Simulation summary

According to HSE06, O vacancy in Ba3Y2O6 (I4/mmm) (site 8g at 0 0.5 0.08) (remark: further charges may be stable) has a transition level ε(2+/1+) measured from the VBM of 2.93 eV, a transition level ε(2+/1+) measured down from the CBM of 1.06 eV, a transition level ε(1+/0) measured from the VBM of 3.63 eV and a transition level ε(1+/0) measured down from the CBM of 0.36 eV.
According to r2SCAN with HSE06 band edges, Sm incorporated on the Hg sublattice (Sm(Hg)) in tetragonal Mg2HgCdS4 (No. 121) (remark: 4f levels left out) has a transition level ε(1+/0) measured from the VBM of 2.55 eV and a transition level ε(1+/0) measured down from the CBM of 0.04 eV.
At the r2SCAN with HSE06 band edges level, Zr incorporated on the Ho sublattice (Zr(Ho)) in monoclinic PrHo3S6 (No. 11) (Wyck. 2e, frac. coords [0.16, 0.25, 0.59]) (remark: further charges may be stable; 4f levels left out) shows a transition level ε(1+/0) measured from the VBM of 1.75 eV and a transition level ε(1+/0) measured down from the CBM of 0.04 eV.
According to DD-RSH-CAM, Sb incorporated on the Ge sublattice (Sb(Ge)) in calcium metagermanate perovskite (No. 62) has a transition level ε(1+/0) measured from the VBM of 5.15 eV and a transition level ε(1+/0) measured down from the CBM of 0.02 eV.